Simulation summary

A surface Hf atom (bonded to 4 O, and to Cl of the adsorbate; 0.8 Å below the adsorbate-free surface's top heavy atom) beside reacted HCl (split into Cl (on Hf) and H (on O)) on bare m-HfO2(001) surface (adsorbate coverage of 0.95 per nm²) was studied in PBEsol ΔSCF on r2SCAN+rVV10 geometries (remark: its lab check passed, but had no case like this; the surface is metastable, as it has a lower form; its calibration, in a metal, may not carry over; other products may be lower; less sure for a transition metal in a compound), where its core-level Hf 4f7/2 binding energy (from the vacuum level of the adsorbate-free surface, calibrated to one measured line) equals 21.74 eV.

Within PBEsol ΔSCF on r2SCAN+rVV10 geometries, a Hf atom (in Cl3Hf; bonded to 3 Cl, and to O of the surface) of the adsorbed product of the step O-H* + HfCl4 → O-HfCl3* + HCl on dried amorphous SiO2, with strained, exposed Si and 1.4 free OH per nm² (coverage 0.69 per nm²) (remark: its lab check passed, but had no case like this; one small patch, and a learned potential made the glass; the surface is metastable, as it has a lower form; its calibration, in a metal, may not carry over; the product may have lower forms; less sure for a transition metal in a compound) is found to have a core-level Hf 4f7/2 binding energy (from the vacuum level of the adsorbate-free surface, calibrated to one measured line) of 22.95 eV.